Simulation summary

| formula | symmetry | theory | bandgap (r2SCAN, SOC included) [eV] |
|---|---|---|---|
| BaS3Sn2 | C2/c | r²SCAN + SOC | 1.18 |